Calculated properties

Formula & Symmetry & Case & Functional & Remark & Result \\
\hline
tantalum carbide (TaC) & Fm-3m & interstitial N diffusion & RPBE on rescaled r²SCAN geometries & not checked against measurements & classical energy barrier to three-dimensional migration (no ZPE) 1.04 eV; energy barrier to diffusion in 3D with zero-point vibrational energy from r2SCAN 0.99 eV \\
CpH adsorbed on Si-terminated tetragonal MoSi2(112) & - & - & r²SCAN+rVV10//rev-vdW-DF2 & the same calculation in rev-vdW-DF2 missed its lab check & adsorption energy, with more negative values meaning stronger binding -1.97 eV; formation energy referenced to gas-phase CH4 and H2 4.79 eV \\
β-Ga2O3 & C2/m & C on O's site, on the 4i site with 3 Ga neighbours at a mean 1.87 Å, in the growth that favours it most, with chemical potentials relative to the elements of 0 eV for C and -3.37 eV for O & r²SCAN with HSE06 band edges & not checked against measurements & E_form at the VBM (q = +3) -2.06 eV; E_form at the VBM (q = +2) -0.29 eV; E_form at the VBM (q = +1) 1.54 eV; E_form at the VBM (q = 0) 3.50 eV; E_form at the VBM (q = -1) 6.94 eV; E_form at the VBM (q = -2) 11.94 eV \\
Si0.5Ge0.5(100)-(2×1), with one F on each dimer atom & - & etch step (*Ge)(*Si)SiF2 + F(g) → (*Si)SiF3 + *Ge• (F• breaking the Si-Ge back bond, from the Si side; once the site has reacted with 1 F2), at a site where one Si atom starts bonded to F at 1.59, F at 1.59, Si at 2.34, Ge at 2.38 Å, 1.22 nm² cell & r²SCAN+rVV10 & not checked against measurements; its electronic state is in doubt; one random arrangement of the alloy & energy change from the separated reactants to the product -4.13 eV \\
bare GaN(10-10) & - & C atom (in C6H18HfN3; bonded to 3 H and N; one of 6 alike) of the adsorbed product of the step Hf(NMe2)4 → Hf(NMe2)3* + NMe2*, coverage 1.01 per nm² & PBEsol ΔSCF on r²SCAN+rVV10 geometries & not checked against measurements; the product may have lower forms & core-level shift (CLS) of C 1s referenced to the C atom with 3 H and one N as nearest neighbors in an isolated Hf(NMe2)4 molecule 0.36 eV \\
magnesium oxide (MgO) & - & Li atom occupying a Mg lattice site, lowest formation energy configuration for each q & hybrid DFT (HSE06) & the supercell may bias an open shell's anisotropy; it may have changed its form; not checked against measurements & E_f(ε) − E_f(0) for charge state q = +1 with E_F at the VBM, biaxial strain ε = +2% in the (001) plane, most favorable orientation -62 meV \\
an O vacancy holding two H in amorphous In-Ga-Zn oxide (In:Ga:Zn = 1:4:1) & - & Fermi level at the conduction band minimum, against ½O2 and ½H2 & HSE06 (relaxed in HSE06) & a learned potential made the glass; not checked against measurements & root-mean-square deviation of the formation energy from its site average, charge +2 0.49 eV; root-mean-square deviation of the formation energy from its site average, charge 0 0.34 eV \\
niobium arsenide (NbAs) & I41md & free-standing (100) slab, 0.69 nm thick,, 4-layer slab & RPBE on rescaled r²SCAN geometries & not checked against measurements & excess energy with respect to bulk at 0 K 0.631 eV atom⁻¹; energy relative to bulk, normalised to the nominal surface area (T = 0 K) 1.95 J m⁻² \\
gas-phase ion-pair formation e⁻ + FeCp2 → FeCp⁺ + Cp⁻ + e⁻ & - & - & PBE0-D3(BJ)//ωB97X-D3(BJ) & not checked against measurements & thermodynamic threshold (T = 0 K) 8.74 eV \\
the gas-phase dissociative electron attachment e⁻ + SnEt2 → SnEt⁻ + C2H5 & - & - & ωB97M-V//ωB97X-D3(BJ) & not checked against measurements & thermodynamic threshold (T = 0 K) 1.28 eV \\
tantalum (Ta) & Im-3m & F interstitial & DFT (r2SCAN) & - & Ω_rel (supercell size: 216 sites) 10.3 Å3; separation between the defect atom and its nearest Ta neighbour 2.07 Å; Bader charge of the F defect atom -0.88 e \\
RuSi & Pm-3m & in tension along [110], other stresses relaxed & DFT (r2SCAN) & past the first instability in r2SCAN & shortest Ru–Si bond length at peak stress among bonds present in the unstrained crystal 2.41 Å; d_max(Ru–Si) at peak stress over pairs that are neighbors at zero strain 2.91 Å; minimum Ru–Ru distance at maximum stress among atoms that are neighbors in the unstrained crystal 2.88 Å; longest Ru–Ru bond length at peak stress (bonds as defined in the unstrained crystal) 3.17 Å; minimum Si–Si distance at maximum stress among atoms that are neighbors in the unstrained crystal 2.88 Å; longest Si–Si bond length at peak stress (bonds as defined in the unstrained crystal) 3.17 Å \\